Simulation summary

[PBEsol] LiAl3In2S4Se4 (P-4): E_mix (ref. LiIn5S4Se4 and LiAl5S4Se4, both P-42m) = 4.045 meV/atom
[LDA] Zr3GaC2 (P63/mmc), neutral Zr-on-Ga antisite, 36-atom cell: electronic density of states near the Fermi level (within about 0.4 eV) = 0.333 states/eV per atom